Ru3Pt5Al8 (Pm-3m)
functional: r2SCAN meta-GGA
energy relative to the composition-weighted average of RuAl and PtAl in their Pm3̄m forms: -81.30 meV/atom